Computed values

compound	space group	system	method	remark	result
Y$_{3}$PtPd$_{2}$In$_{3}$	P$\bar{6}$2m, hexagonal	(10$\bar{1}$0) face, 19.7 Å film	vdW-DF	-	vacuum work function 2.94 eV
TaRu$_{5}$Si$_{4}$	P4/mmm, tetragonal	(101) face, 8.6 Å film	GGA-PBEsol	-	surface energy σ 3.00 J m⁻²
Ti$_{3}$Pt$_{2}$NiAl$_{3}$	P$\bar{6}$2m, hexagonal	-	PET-OMat-S (machine-learned potential)	-	second-order elastic constant C$_{44}$ 96.80 GPa; maximum zone-centre phonon frequency ω$_{max}$ of the modelled cell 329.9 cm⁻¹; ν$_{VRH}$ 0.316; longitudinal wave speed c$_{L}$ in a polycrystal 5.309 km/s; shear sound speed (polycrystalline) 2.752 km/s; Debye temperature Θ$_{D}$ from the average sound velocity 369.1 K
BaSrO4	Cmmm	-	PBEsol+D3	doubtful: it includes the strain energy of another functional's geometry	ΔH$_{mix}$ relative to BaO$_{2}$ (I4/mmm) and SrO$_{2}$ (I4/mmm) 31.02 meV per atom
LaIrSiN	P4/nmm, tetragonal	aluminum atom occupying a silicon lattice site, 1 in 8	HSE06	-	average DOS within approximately ±0.4 eV of the Fermi level 0.251 states/eV per atom
SrTeO$_{4}$	P2/c, monoclinic	(010) face, 18.1 Å film	GGA-PBEsol	-	surface energy σ 0.44 J m⁻²
CsClF$_{2}$	Pnnm, orthorhombic	neutral missing chlorine atom, 32-atom cell	HISS	-	computed width of the largest electronic gap close to E$_{F}$ 5.636 eV; computed gap between the highest occupied and lowest unoccupied levels 0.025 eV; net magnetic moment of the simulation cell (spin only) 1 μ_B; largest atomic spin magnetic moment 0.459 μ_B
RbMg$_{4}$Bi$_{3}$	P4/mmm, tetragonal	neutral missing magnesium atom, 32-atom cell, from the pure elements	GGA-PBEsol	doubtful	formation energy E$_{f}$ 1.59 eV
BaCdO$_{2}$	Pnma, orthorhombic	(001) face, 6.0 Å film	r²SCAN	-	CBM depth below vacuum 3.25 eV
KO	Cmce, orthorhombic	(110) face, 4.8 Å film	LDA	-	ionization potential (IP) 2.29 eV
WMo$_{4}$S$_{8}$Se$_{2}$	Cm, monoclinic	bromine atom occupying a sulfur lattice site (site 4 of 8), 1 in 24	rVV10	doubtful: it relaxed to a cell whose proportions differ from the given one's by over 8%	net magnetic moment of the simulation cell (spin only) 0.520 μ_B; largest atomic spin magnetic moment 0.123 μ_B
BaPbCr$_{2}$O$_{8}$	I$\bar{4}$, tetragonal	-	GGA-PBEsol	-	CBM effective mass 1.71 m_e